First-principles data

* AlP (space group F-43m) doped with 7.6×10²⁰ cm⁻³ C occupying 3.12% of the P sublattice, regularly spaced neutral dopants, constrained to the pristine r2SCAN cell, no SO coupling: r2SCAN meta-GGA (remark: not checked against measurements) ΔE of the lowest split CBM level (doped minus undoped) 0.035 eV, spectral weight carried by the lowest level arising from the conduction-band-edge splitting 66 %, ΔE of the second-lowest split CBM level (doped minus undoped) 0.126 eV, unfolded spectral weight of the second-lowest component of the split conduction band minimum 33 %
* I-doped 2H-MoTe₂ (P63/mmc, 6.25% of Te sites substituted, 1.6×10²¹ cm⁻³), bulk, neutral dopants in a periodic supercell, pristine r2SCAN+rVV10 lattice constants, 3m site symmetry, SOC neglected: LAK on r²SCAN+rVV10 geometries (remark: not checked against measurements; another form is close in energy, and other methods may prefer it; its carriers are neither clearly free nor bound; the conduction band edge is ill-defined) ΔE of the lowest split CBM level (doped minus undoped) -0.551 eV, spectral weight carried by the lowest level arising from the conduction-band-edge splitting 34 %, ΔE of the second-lowest split CBM level (doped minus undoped) 0.119 eV, unfolded spectral weight of the second-lowest component of the split conduction band minimum 47 %
* InSb (space group F-43m) doped with 4.5×10²⁰ cm⁻³ O occupying 3.12% of the Sb sublattice, periodically arranged neutral impurities, cell dimensions from r2SCAN+rVV10 for the undoped crystal, no spin-orbit interaction: LAK on r²SCAN geometries (remark: not checked against measurements; its carriers are neither clearly free nor bound; the conduction band edge is ill-defined) ΔE of the lowest split CBM level (doped minus undoped) -0.847 eV, spectral weight carried by the lowest level arising from the conduction-band-edge splitting 43 %, ΔE of the second-lowest split CBM level (doped minus undoped) 0.374 eV, unfolded spectral weight of the second-lowest component of the split conduction band minimum 43 %, change in energy on doping of the third-lowest component of the split conduction band edge 1.253 eV, spectral weight of the third-lowest level into which the conduction band edge splits 8 %
* InAlP₂:C (space group P-4m2) with C substituting 3.12% of P, [C_P] = 6.8×10²⁰ cm⁻³, chemically ordered alloy, periodic neutral impurities, r2SCAN lattice of the undoped host, spin-orbit coupling neglected: TASK on r²SCAN geometries (remark: not checked against measurements) ΔE of the lowest split CBM level (doped minus undoped) 0.020 eV, spectral weight carried by the lowest level arising from the conduction-band-edge splitting 50 %, ΔE of the second-lowest split CBM level (doped minus undoped) 0.065 eV, unfolded spectral weight of the second-lowest component of the split conduction band minimum 46 %
* 4H-SiC (P63mc) with Cd on 2.78% of the C sites (1.3×10²¹ cm⁻³), periodic array of neutral dopants, site beside 4 Si (hexagonal), at the undoped r2SCAN lattice, site symmetry 3m, no spin-orbit coupling: HSE06 on r²SCAN geometries (remark: not checked against measurements; another form is close in energy, and other methods may prefer it) minority-spin energy shift of the lowest split CBM component (doped minus undoped) -1.459 eV, spectral weight of the lowest minority-spin CBM-derived level 11 %, ΔE_CBM (doped − undoped, 2nd-lowest sublevel, minority spin) 0.080 eV, spectral weight of the second-lowest CBM-derived level (minority spin) 64 %, third-lowest conduction band edge sublevel shift on doping (minority spin) 0.235 eV, spectral weight of the third-lowest level into which the conduction band edge splits, minority spin 19 %